First-principles data

[r2SCAN] tetragonal Ba2CoAuN (P4/mmm, no. 123), biaxially strained by -0.5% in the (001) plane: density of states within about 0.2 eV of the Fermi level = 0.442 states/eV per atom, energy relative to the unstrained cell = 0.625 meV/atom, mean in-plane stress, positive in tension = -0.699 GPa
[r2SCAN+D3(BJ)] PAt3 (R-3), +1.5% biaxial strain in the (0001) plane, other dimensions held: mean electron mass = 0.55 m_e